Computed values

## β-Si3N4(0001) with 6.0 NH2 and 6.0 NH per nm², surface N atom (bonded to 2 H and Si, and to Hf of the adsorbate; 0.1 Å above the adsorbate-free surface's top heavy atom; one of 3 alike) beside the adsorbed product of the step N-HfCl2(NH2)* + NH3 → N-HfCl(NH2)2* + HCl (earlier: HfCl4 binds at N-H and loses Cl as HCl, then NH3 replaces the grafted group's Cl with NH2, releasing HCl), coverage 0.67 per nm²
HSE06 ΔSCF on r2SCAN+rVV10 geometries results
remark: its lab check passed, but had no case like this; the product may have lower forms
E_B(N 1s) (adsorbate-free surface E_vac = 0, calibrated to one experimental line): 402.12 eV
N 1s core-level shift with respect to the substrate line: 1.68 eV

## (101) face of alpha-cristobalite SiO2 carrying 4.9 hydroxyls per square nanometre as single silanols, N atom (in Cl3H3MoN2; bonded to 2 H and N; donating an H bond to O) of the adsorbed product of the step O-MoCl4* + N2H4 → O-MoCl3(NHNH2)* + HCl (earlier: MoCl5 binds at O-H and loses Cl as HCl), θ = 0.61 nm⁻²
HSE06 ΔSCF on r2SCAN+rVV10 geometries results
remark: its lab check passed, but had no case like this; the product may have lower forms
E_B(N 1s) (adsorbate-free surface E_vac = 0, calibrated to one experimental line): 405.97 eV